Task: estimate the rev-vdW-DF2//r2SCAN+rVV10 result for the reaction [C2F3O2]* + HfCl4 → Cl* + [C2F3O2]HfCl3* at a full inhibitor layer of CF3COOH (bound by CF3COOH → C2O2F3* + ½ H2; 6.3 per nm²), less one molecule per cell, on clean ruthenium (0001) surface (1.57 nm² of surface per supercell) (remark: not checked against measurements; the top may be a constrained point on the way into the layer).
Answer: TS energy relative to separated reactants 0.96 eV

Q: What does LAK ΔSCF on r2SCAN geometries give for a Si atom (bonded to 4 O at 1.60 to 1.63 Å; 5.5 Å into the amorphous SiO2 from the electrode's outer plane) in a stack of amorphous SiO<sub>2</sub> layer between (0001)-oriented ruthenium electrodes with an additional 1.1 oxygen atoms per square nanometre (remark: atoms' shifts narrowly missed their lab check; one small model of the interface; the shift's zero is unsure by a few tenths of an eV; the frozen core made Si's shifts 12% too large in test molecules)?
A: The Si 2p core-level shift with respect to the mean binding energy in a-SiO<sub>2</sub> 3–5.5 Å from the metal is -0.16 eV.

Task: estimate the r2SCAN result for polar orthorhombic (Pca21) ZrO2 with Zn on 3.12% of the cation sites and compensating vacancies on 1.56% of the O sites (stress-free, one quasi-random Zr31ZnO63 cell) (remark: not checked against measurements).
Answer: average high-frequency dielectric constant ε<sub>∞</sub> 4.98

Task: estimate the optB88-vdW//rev-vdW-DF2 result for CH3C(CH2)OH adsorbed on Si-terminated MnP-type RhSi(011) (axes b < a < c) (remark: the same calculation in rev-vdW-DF2 missed its lab check on binding energies).
Answer: harmonic free energy of adsorption at 10 Pa and 200 °C 0.14 eV, harmonic free energy of adsorption at 10 Pa and 300 °C 0.40 eV and harmonic free energy of adsorption at 10 Pa and 400 °C 0.66 eV

Task: estimate the PBE0-D3(BJ) on r2SCAN+rVV10 geometries result for the reaction Si-O + NH3 → Si-NH2 + H-O of one molecule with one Si-O bond in organosilicate glass (SiCOH) with one methyl group to each Si (modelled as Si22C22O33H66) (at one 1.63 Å bond picked for a low transition state, with the attacked Si bonded to 3 O and 1 C, and the leaving O to 2 Si at an angle of 140° to the bond) (remark: barely checked against measurements; the glass is a bond-switching model; probably about 0.2 eV too low, to judge by coupled cluster on molecules).
Answer: ΔE‡ (relative to the separated gas molecule and glass) 1.06 eV

Q: What does LAK on r2SCAN geometries give for an O atom (neighbours Ga at 1.85 Å (which has 4 O), Zn at 1.92 Å (4 O), In at 2.14 Å (5 O), Zn at 2.42 Å (3 O); 2.54 Å from the defect) at an O vacancy (charge 0; the missing O was bonded to 1 Ga and 2 Zn; nearest metals Zn at 1.7 Å, Ga at 1.9 Å, Zn at 2.5 Å, Zn at 3.3 Å and Ga at 3.8 Å) in low-density a-InGaZnO<sub>4</sub> (ρ = 5.53 g/cm³) (remark: such values missed their lab check; a learned potential made the glass; it may ionize in a larger cell)?
A: The ¹⁷O NMR quadrupolar coupling parameter C_Q is 3.67 MHz and the quadrupolar asymmetry parameter η<sub>Q</sub> is 0.60.

Task: estimate the HSE06 on r2SCAN geometries result for Ga interstitial in a-Si<sub>2</sub>N<sub>2</sub>O (net charge +1, Fermi energy at midgap, cell average over ground-state sites) (remark: not checked against measurements; a learned potential made the glass; the guest binds to a flaw of the glass in some cells).
Answer: incorporation energy relative to an isolated Ga atom -1.69 eV

Task: estimate the rev-vdW-DF2 result for the band of the Si-B stretch of BH2 bonded to Si (mixed with the motion of the slab's own bonds; one mode per cell) at the reacting site after the step BH3(g) → BH2* + H* (at an adatom and the nearest rest atom (bare Si and bare Si)) on clean Si(111)-2×2 with adatoms (computational cell 1.5 nm² in area) (remark: the product may have lower forms).
Answer: harmonic frequency 641 cm^-1

Q: What does ωB97M-V//ωB97X-D3(BJ) give for the gas-phase ion-pair formation e⁻ + ScCl2(SMe) → ScCl2⁺ + SMe⁻ + e⁻ (remark: not checked against measurements)?
A: The thermochemical onset at 0 K is 8.98 eV.

Q: What does r2SCAN give for an In atom (neighbours O at 2.13, 2.13, 2.18, 2.21 and 2.23 Å; H at 1.86 Å; nearest metal Ga at 3.13 Å; 1.86 Å from the defect) at an O vacancy holding one H (charge -1; as H on metal; the missing O was bonded to 3 In and 1 Ga; nearest metals In at 1.6 Å, In at 1.7 Å, In at 2.5 Å, In at 3.3 Å and In at 3.4 Å) in a-In–Ga–Zn–O with cation ratio In:Ga:Zn = 4:1:1 (remark: such values missed their lab check, which had only other elements; a learned potential made the glass; it may ionize in a larger cell; metals trap two of the electrons, and in HSE06 such forms are almost never as stable as charge +1; the sign means little, as η is near 1)?
A: The ¹¹⁵In C_Q is -113 MHz and the quadrupolar asymmetry parameter η<sub>Q</sub> is 0.94.

Q: What does RPBE give for the Σ19 (32-50) twin boundary in WC-type WC (remark: not checked against measurements)?
A: The excess energy of the grain boundary per unit area is 3.372 J/m2.

Task: estimate the r2SCAN+rVV10 result for a free-standing (100) film of 6 cation layers cut from polar orthorhombic (Pca21) Hf0.5Zr0.5O2 (polar axis c, Hf and Zr in alternate planes, with 2 × (O replaced by NH) on each face per 26 Å² cell) (remark: the same calculation in HSE06 missed its lab check; sensitive to the arrangement of H; the k-mesh can miss a band edge).
Answer: IE from the bulk valence band edge (P⁺ face) 5.82 eV and ionization energy from the bulk VBM at the negative polar surface 5.99 eV